{"compound": "W-Ir-Co compound WIr2Co", "space_group": "#139", "method": "WC", "remark": "doubtful: it includes the strain energy of another functional's geometry", "energy relative to the Amm2 structure [meV/atom]": 50.79}